Calculated properties

[HSE06 on r2SCAN geometries] melt-quenched amorphous InGaZnO₄ (quench rate 270 K/ps), O atom (bonded to 1 In, 1 Ga and 1 Zn; 3.11 Å from the defect) at interstitial H (charge -1; as H on metal; nearest metals Ga at 1.6 Å, Ga at 2.0 Å, In at 2.6 Å, Zn at 3.5 Å and Zn at 3.5 Å) (remark: such values missed their lab check; a learned potential made the glass; usually not the lowest form at this charge): ¹⁷O quadrupolar coupling constant C_Q = 4.83 MHz